Simulation summary

| formula | space group | functional | long-time d-shell moment in the paramagnet (maximum over sites) [Bohr magnetons] | largest instantaneous d-shell magnetic moment [Bohr magnetons] | ratio of the quasiparticle effective mass to the band mass |
|---|---|---|---|---|---|
| Ti2NbO6 | P-31m, no. 162 | PBEsol+DMFT | 0.186 | 1.213 | 1.178 |
| Ni4Y3As4 | Immm, no. 71 | PBEsol+DMFT | 0.094 | 0.976 | 1.184 |